{"compound": "non-crystalline SiO2 with 4.1 surface OH groups per square nanometer", "system": "MoO2Cl2 adsorbed on a full inhibitor layer of aniline (bound by aniline + OH* → C6H6N* + H2O; 3.4 per nm²), less one molecule per cell,, 1.45 nm² cell", "method": "rev-vdW-DF2//r2SCAN+rVV10", "remark": "not checked against measurements; one patch of a glass that a learned potential made; the slab has a lower form", "molecular adsorption energy, E(surface + molecule) − E(surface) − E(molecule) [eV]": -0.58}